Computed values

compound & space group & system & functional & remark & net moment [μB/atom] & measured \\
\hline
Co$_{2}$MnAl & P4/mmm & - & LDA (VWN) & - & 1.01 & Co2MnAl (Fm-3m): saturation moment per atom = 1 μB \\
FeIr3 & P4/mmm & +2.25% biaxial strain in the (001) plane, other dimensions held & PBEsol+SOC & - & 0.00 & - \\
Ti$_{4}$Al & I4/m & on the lattice of Zr4Al & HISS & - & 0.96 & - \\
BaNi$_{2}$Pb$_{2}$O$_{7}$ & I4/mmm & on the lattice of BaNi2Sn2O7 & PBEsol & - & 0.29 & - \\
CsLiMnTe$_{2}$ & I$\bar{4}$m2 & -1.6% biaxial strain in the (001) plane & PBEsol+U & not the ground state & 1.00 & - \\
Sm$_{6}$IrO$_{12}$ & R$\bar{3}$ & - & PBEsol & doubtful & 1.42 & - \\
Cs$_{3}$CuF$_{6}$ & P$\bar{1}$ & at 4 GPa & r²SCAN & - & 0.20 & - \\
RbFeS$_{2}$ & C2/c & on the lattice of RbFeSe2 & HSE06 & - & 0.00 & - \\